DFT results

At the r²SCAN level, ordered In₀.₅Al₀.₅P in R3m, #160 ((112̄0) biaxial strain, ε = +2%) (remark: without LO-TO splitting) shows a top zone-centre optical mode of 428 cm⁻¹.
At the GGA-PBEsol level, Ti₈Mo₂NiPt in I4/mmm, #139 ((100) biaxial strain, ε = -1.5%) shows a c-axis length of 18.54 Å, a density of 7.609 g/cm³, a mean nearest-neighbour distance of 2.629 Å, a shortest Ti–neighbor distance in the first coordination shell of 2.624 Å, a longest Ti bond length in the first coordination shell of 3.166 Å and a strain perpendicular to the (100) plane of 1.736 %.
At the PET-OMat-S (machine-learned potential) level, Fe₂Sb₂O₇ in C2/m, #12 (remark: not the ground state; doubtful: it relaxed to a cell whose proportions differ from the given one's by over 8%) shows a VRH shear modulus G of 19.32 GPa, an E_Hill of 53.07 GPa, a Hill-averaged Poisson ratio of 0.373, a longitudinal sound velocity vl (polycrystalline) of 4.473 km s⁻¹, a S-wave velocity of the polycrystalline material of 2.013 km s⁻¹ and a Debye temperature from elastic constants of 275.4 K.
According to HSE, GaNbO₄ in C2/m, #12 (+4.5% (010) biaxial strain, out-of-plane dimension fixed) (remark: without LO-TO splitting) has a top zone-centre optical mode of 863 cm⁻¹.